Simulation summary

| Crystal | Space group | Case | Theory | Remark | Result |
|---|---|---|---|---|---|
| MnP-type ZrTe | - | - | SevenNet-0 (machine-learned potential) | - | bulk modulus 99 GPa |
| W-Co compound WCo5 | P-62m | substitutional vanadium on the tungsten site, 1 in 6 | PBEsol | doubtful | density of states within about 0.4 eV of the Fermi level 1.183 states/eV per atom; spin polarisation near the Fermi level -16.39 %; net spin moment of the cell 22.13 μB; largest spin moment on one atom 0.931 μB |
| W2GeSi3 | P21/m | - | HSE06 | doubtful: it includes the strain energy of another functional's geometry | formation energy -0.2 eV/atom |
| Mg-Zr-Zn compound MgZrZn2 | - | film, in (110) orientation,, about 9 Å thick, with Li for the outermost Mg | HSE06 | - | calculated band gap 0.0 eV |
| Au-Sn compound Au3Sn | Cmcm | - | r2SCAN+SOC | doubtful: it includes the strain energy of another functional's geometry | formation energy 0.0 eV/atom |
| Sr-Mg-Pd-Ga compound SrMgPd2Ga | I-4m2 | (100) slab, 4.2 Å film | HSE06 | doubtful: it includes the strain energy of another functional's geometry | surface energy 0.8 J/m2 |
| (001) Mg2La2Sb2N surface | I4/mmm | 8.0 Å film | PBEsol | - | surface energy 0.5 J/m2 |
| WAlO4 | C2/m | Mg substituting for W, 25% Mg | HSE06 | - | calculated widest gap near the Fermi level 0.493 eV; calculated gap between filled and empty levels 0.493 eV; net spin moment of the cell 0.000 μB; largest spin moment on one atom 0.001 μB |
| Pd2AuCuSn4 | - | (10-10) film, about 11 Å thick | HISS+SOC | - | density of states within about 0.2 eV of the Fermi level 0.403 states/eV per atom |
| Ni-Au-Cu-Sn compound Ni2AuCuSn4 | P-3m1 | - | MACE-MPA-0 (machine-learned potential) | without LO-TO splitting | highest zone-center phonon frequency 213 cm-1 |
| Cu3AsSe4 | I-42m | Ta_Cu (site 2 of 2), 1 in 15 | r2SCAN | - | density of states within about 0.4 eV of the Fermi level 0.368 states/eV per atom |
| Hf4ZrSSe9 | P3m1 | neutral H_i, 45-atom cell | PBEsol | - | calculated gap between filled and empty levels 0.000 eV |
| Al6S2OSe6 | Imm2 | - | r2SCAN | doubtful | mean electron effective mass 0.27 m_e |
| BaMnP2Se8 | P-3 | Sb_P, 1 in 6 | PBEsol+DMFT | - | largest lasting moment of a d shell in the paramagnet 3.508 μB; largest instantaneous moment of a d shell 3.708 μB |
| La2InGe (lanthanum indium germanide) | Amm2 | - | HSE06 | - | calculated band gap 0.0 eV |
| Mg4PbP2As2 | P4/mmm | neutral Pb_i, 36-atom cell, from the pure elements | r2SCAN | - | formation energy 2.4 eV |
| TiCu3O4 | P2/m | neutral Cu vacancy (site 3 of 3), 32-atom cell, from the pure elements | r2SCAN+D3(BJ) | doubtful: it includes the strain energy of another functional's geometry | formation energy 1.1 eV |
| Ba2TbNbO6 (barium terbium niobium oxide) | I4/m | (100) slab, 11.9 Å film | PBEsol | - | surface energy 1.0 J/m2 |
| Nb4SbSe8 | F-43m | (001) surface, 5.3 Å film | HISS | doubtful: it includes the strain energy of another functional's geometry | surface energy 0.2 J/m2 |
| HfTiCu | P4/mmm | (101) surface, 11.7 Å film | LDA | doubtful: it includes the strain energy of another functional's geometry | surface energy 2.7 J/m2 |
| Ir-Sn compound IrSn | P-3m1 | Pb_Ir, 1 in 18 | PBEsol | - | density of states within about 0.4 eV of the Fermi level 0.444 states/eV per atom |
| Cr-Ir-Al compound CrIrAl2 | Fm-3m | (110) slab, 6.4 Å film | r2SCAN | doubtful | spin polarisation near the Fermi level 0.29 % |
| HfNbC (hafnium niobium carbide) | Cm | - | PBEsol | doubtful: the cell and its end members may not have kept one structure | energy of mixing from Nb2C and Hf2C in the P-3m1 structure 12.22 meV/atom |
| MgP2 (magnesium phosphide) | Pna21 | neutral V_P (site 2 of 2), 48-atom cell | r2SCAN | - | net spin moment of the cell 1 μB; largest spin moment on one atom 0.217 μB |